First-principles data

Task: estimate the CCSD(T) at the basis limit result for the insertion of Si(OH)2 into the H3Si–OH bond.
Answer: binding energy of the complex 11.20 kJ/mol, insertion barrier 34.70 kJ/mol and reaction energy -150.62 kJ/mol

Q: What does CCSD(T) (Psi4, basis: jun-cc-pV(T+d)Z) give for the insertion of SiHF into H3Si-Cl?
A: The binding energy of the complex is 14.33 kJ/mol and the insertion barrier is 21.16 kJ/mol.

Task: estimate the CCSD(T) (Psi4, jul-cc-pV(D+d)Z) result for the insertion of GaH into the H3Sn–NH2 bond.
Answer: binding energy of the complex 45.19 kJ/mol, insertion barrier 7.60 kJ/mol and reaction energy -156.62 kJ/mol

Task: estimate the OrbMol (a learned potential, on PBE0 structures) result for SiCl2 insertion into ClH2Si-Cl.
Answer: binding energy of the complex 14.24 kJ/mol, insertion barrier 47.81 kJ/mol and reaction energy -124.29 kJ/mol